First-principles data

| compound | symmetry | system | functional | remark | result |
|---|---|---|---|---|---|
| NiRuCuAl | F-43m | - | GGA-PBEsol | - | density of states within about 0.4 eV of the Fermi level 1.071 states/eV per atom; spin polarisation near the Fermi level -30.85 %; largest spin moment on one atom 0.446 μB |
| Ti2TaWCo8 | P3m1, No. 156 | - | LDA | - | density of states within about 0.4 eV of the Fermi level 1.498 states/eV per atom; spin polarisation near the Fermi level -6.24 %; largest spin moment on one atom 0.724 μB |
| Li3TlTeSe2 | P4/mmm, No. 123 | - | GGA-PBEsol | - | density of states within about 0.4 eV of the Fermi level 0.288 states/eV per atom |
| VNbO4 | P-421m | neutral N interstitial, 24-atom cell | GGA-PBEsol | - | density of states within about 0.4 eV of the Fermi level 0.381 states/eV per atom; spin polarisation near the Fermi level 76.65 %; net spin moment of the cell 7.001 μB; largest spin moment on one atom 1.540 μB |
| TaMoSe4 | P-6m2, No. 187 | neutral Mo on the Ta site, -0.75% biaxial strain in the (0001) plane, 24-atom supercell | optB88-vdW | doubtful | density of states within about 0.4 eV of the Fermi level 0.322 states/eV per atom |
| Hf4S2Se3Te3 | P3m1, No. 156 | neutral Te vacancy (site 3 of 3), 36-atom simulation cell | vdW-DF-cx | - | density of states within about 0.4 eV of the Fermi level 0.309 states/eV per atom |
| WIrO4 | I41md, No. 109 | neutral Ir on the W site, 24-atom simulation cell | r2SCAN+SOC | - | density of states within about 0.4 eV of the Fermi level 0.378 states/eV per atom |
| MgW | Cmmm, No. 65 | Ag dopant on a Mg site, biaxial ε∥ = -1% on (010), doping level 1/18 | r²SCAN | - | density of states within about 0.4 eV of the Fermi level 0.529 states/eV per atom |
| AlB2-type yttrium diboride | - | Cl dopant on a B site, biaxial ε∥ = -1% on (0001), doping level 1/16 | GGA-PBE | - | density of states within about 0.4 eV of the Fermi level 0.265 states/eV per atom |
| NaFe4Sb12 | Im-3 | Ni substituting for Fe, 25% Ni | optB86b-vdW | - | density of states within about 0.4 eV of the Fermi level 0.615 states/eV per atom; spin polarisation near the Fermi level -28.10 %; net spin moment of the cell 1.022 μB; largest spin moment on one atom 0.358 μB |
| ordered Si0.5Ge0.25Sn0.25 | P3m1, No. 156 | neutral Si on the Sn site, 36-atom simulation cell | r²SCAN | - | density of states within about 0.4 eV of the Fermi level 0.043 states/eV per atom |
| L12 CuNi3 | - | - | GGA-PBE | - | density of states within about 0.4 eV of the Fermi level 1.331 states/eV per atom; spin polarisation near the Fermi level -50.48 %; largest spin moment on one atom 0.494 μB; Drude plasma energy (mean over directions) 5.763 eV; resistivity times mean free path, ρλ (mean over directions) 6.511 10⁻¹⁶ Ω m²; energy of mixing from Ni and Cu in the Fm-3m structure 34.23 meV/atom |
| Co3Pd | Pmm2, No. 25 | Cu dopant on a Co site (site 3 of 3), 4.17% Cu doping | LDA | - | density of states within about 0.4 eV of the Fermi level 0.947 states/eV per atom; spin polarisation near the Fermi level -56.37 %; net spin moment of the cell 40.93 μB; largest spin moment on one atom 1.744 μB |
| ordered W0.75Mo0.25Si2 | P2/m, No. 10 | - | r2SCAN+D3(BJ) | doubtful: the average over energy may be far from the value at the Fermi level itself, and can even change the other way | density of states within about 0.4 eV of the Fermi level 0.090 states/eV per atom |
| Ti3C2F | P-4m2, No. 115 | As dopant on a C site, substitution level 1/8 | GGA-PBE | - | density of states within about 0.4 eV of the Fermi level 0.661 states/eV per atom |
| LiCu3 | I4/mmm, No. 139 | neutral Li vacancy, 32-atom simulation cell | GGA-PBE | doubtful | density of states within about 0.4 eV of the Fermi level 0.324 states/eV per atom |
| ScHfCo2In | Cmmm, No. 65 | - | GGA-PBEsol | - | density of states within about 0.4 eV of the Fermi level 0.982 states/eV per atom |
| LaNi2As2 | P4/nmm | Si substituting for As (5-fold site), 25% Si | AM05 | - | density of states within about 0.4 eV of the Fermi level 0.502 states/eV per atom |
| TaNbCN | P3m1, No. 156 | Se dopant on a N site, 25% Se doping | GGA-PBEsol | doubtful: the average over energy may be far from the value at the Fermi level itself, and can even change the other way | density of states within about 0.4 eV of the Fermi level 0.452 states/eV per atom |
| CoIr3Si4 | Pm, No. 6 | - | GGA-PBE | - | density of states within about 0.4 eV of the Fermi level 0.367 states/eV per atom |
| δ′-dititanium nitride | - | neutral N vacancy, 30-atom simulation cell | GGA-PBEsol | - | density of states within about 0.4 eV of the Fermi level 0.581 states/eV per atom |
| Ti2NbAlC2 | P3m1, No. 156 | - | optB88-vdW | - | density of states within about 0.4 eV of the Fermi level 0.338 states/eV per atom |
| Ba2HfTaO6 | P4/mmm, No. 123 | N dopant on an O site (next to 2 Ta), 16.7% N doping | GGA-PBE | - | density of states within about 0.4 eV of the Fermi level 0.000 states/eV per atom |
| TaMoS2Se2 | R3m | - | r2SCAN+D3(BJ) | - | density of states within about 0.4 eV of the Fermi level 0.332 states/eV per atom |